{"formula": "S jump along Si(0)-Si(II)-O in model B of the Si(001)–SiO2 interface strained by -1.5% (entry no. 58, Si-Si distance 2.36 Å, Si-O-Si angle 157°)", "xc": "r2SCAN (VASP, on a learned potential's structure)", "migration barrier [eV]": 3.54}